Simulation summary

CoH(PF3)4 on Co/Si-terminated CoSi(100) with 10.2 preadsorbed H atoms/nm², simulation cell of 1.56 nm² in the surface plane / optB88-vdW//rev-vdW-DF2 (remark: the same calculation in rev-vdW-DF2 missed its lab check on clean surfaces) / adsorption energy E_ads (negative = bound): -0.80 eV / adsorption energy relative to that on the clean surface (positive = destabilized): 0.15 eV
H2/IrSi(011) (b < a < c setting, Si-terminated) with 8.9 Cl/nm² preadsorbed, simulation cell of 1.57 nm² in the surface plane / rev-vdW-DF2 (remark: this method missed its lab check on clean surfaces) / adsorption energy E_ads (negative = bound): -0.11 eV
HBr adsorbate on the clean (10-10) surface of ruthenium, 1.09 intact molecules per nm² / rev-vdW-DF2 (remark: the same calculation in r2SCAN+rVV10 missed its lab check; at best metastable, as a reacted form is lower in r2SCAN+rVV10) / adsorption energy (negative if bound): -0.70 eV
Co/Si-terminated CoSi2(110) with adsorbed CH3CH(CH3)NH2 / rev-vdW-DF2 (remark: this method missed its lab check) / adsorption energy E_ads (negative = bound): -1.28 eV / E_f [CH4(g)/NH3(g)/H2(g) reference]: 0.80 eV
SiH3(NiPr2) on the bare (0001) facet of hexagonal La2O3, 0.83 intact molecules per nm² / HSE06-D3//r2SCAN+rVV10 (remark: not checked against measurements) / adsorption energy (negative if bound): -1.59 eV
RuCp2 adsorbed on 4H-SiC(000-1), with one H on each top C atom, coverage 1.02 per nm², intact / r2SCAN+rVV10 (remark: not checked against measurements) / adsorption energy (negative if bound): -0.47 eV
CF2 adsorbed on Ge(100)-(2×1), with one SH and one H on each dimer, and every SH on the same side of the row, coverage 0.78 per nm², intact / r2SCAN+rVV10 (remark: not checked against measurements; at best metastable, as a reacted form is lower in r2SCAN+rVV10) / adsorption energy (negative if bound): -0.26 eV
HI adsorbed on Si-terminated tetragonal WSi2(112) precovered with 14.5 O per nm², 1.24 nm² cell / optB88-vdW//rev-vdW-DF2 (remark: the same calculation in rev-vdW-DF2 missed its lab check on clean surfaces; the surface itself rearranges; the layer has a lower arrangement that the search missed; may include a further rebuilding of the surface) / adsorption energy E_ads (negative = bound): -0.45 eV